Computed values

Formula; Space group; observed; Method; Remark; E_form [eV/atom]
RuCuAl4; I422; -; PBEsol; -; -0.32
TlBiTe2; R-3m, #166; -; LAK; doubtful: it includes the strain energy of another functional's geometry; -0.24
InAl2SbAs2; I-4m2, #119; -; LDA; doubtful: it includes the strain energy of another functional's geometry; -0.27
epsilon-HfH2; -; formation enthalpy = -132.7 kJ/mol; PBEsol; -; -0.59
TaTi2C3; P-3m1; -; WC; -; -0.87
PtCuAl2; P-6m2, #187; -; PET-OMAD-S (machine-learned potential); -; -0.43
RuIrCuPt; P4mm, #99; -; PBEsol; -; -0.03
MgCdZnTe3; P3m1, #156; -; PBEsol; -; -0.51